Ca₃Cu₂Zn₂As₄ (#164), holes | HSE06 + spin-orbit coupling | (PF/τ)_max (300 K, abs(S) ≥ 100 μV/K): 3.9 ×10¹⁰ W/(m K² s)